First-principles data

NaBeP in P6_3/mmc, no. 194; r2SCANh; ΔH_f -0.60 eV/atom
TiI2F2 in Immm, no. 71, without spin polarization; r2SCAN+D4; ΔH_f -2.26 eV/atom
Pr2FeCrO6 in P2_1/c, no. 14; DFT-r2SCAN; ΔH_f -2.91 eV/atom
Nb4VRh3 in P-4m2; DFT-PBE; ΔH_f -0.28 eV/atom
LiCu3Fe4O12 in Im-3; DFT-r2SCAN; ΔH_f -1.24 eV/atom
CrSeCl in P3m1, no. 156; r2SCAN+rVV10; ΔH_f -1.18 eV/atom
Li3Al2H8(BH4) in Cmc2_1, no. 36; DFT-r2SCAN; ΔH_f -0.24 eV/atom
Ba2TiO3(TeO3) in R3m; r2SCANh; ΔH_f -2.65 eV/atom
MgNi(CN)2 in R-3m, no. 166; DFT-r2SCAN; ΔH_f -0.14 eV/atom
CaNi2O4 in Imma, no. 74; r2SCAN+U; ΔH_f -1.60 eV/atom
CsRb2Bi in Fm-3m, no. 225; DFT-HSE06; ΔH_f -0.39 eV/atom
Hf2CuBr in P4/nmm, no. 129; DFT-PBE; ΔH_f -0.34 eV/atom
Gd2Ta9Os9 in I4/m, no. 87; DFT-r2SCAN; ΔH_f -0.27 eV/atom
SmRu in Pnma, no. 62; DFT-PBE; ΔH_f -0.15 eV/atom
TaNi4P2 in P4_2/mnm, no. 136; DFT-PBE; ΔH_f -0.59 eV/atom
barium peroxide (BaO2) in P6_3/mmc, no. 194; DFT-r2SCAN; ΔH_f -1.84 eV/atom; vs measured: BaO2 (I4/mmm): formation enthalpy = -628 kJ/mol